Simulation summary

## GaN(0001) 2×2 (N adatoms, H-covered), neutral Sn atom on Ga's site, 1.05 nm² supercell
RPBE//r2SCAN+rVV10 results
remark: r2SCAN+rVV10 missed its lab check; the dopant has lost some of that site's bonds; the polar slab has an unscreened field
E_seg (atomic layer 5 → 3, negative if favorable): -0.88 eV

## (000-1) face of 4H-SiC terminated by hydrogen, neutral O atom on C's site, cell area 0.98 nm²
r2SCAN+rVV10 results
remark: this method missed its lab check; includes a rearrangement of the surface
segregation energy from the fifth atomic layer to the third atomic layer (negative if favourable): 0.11 eV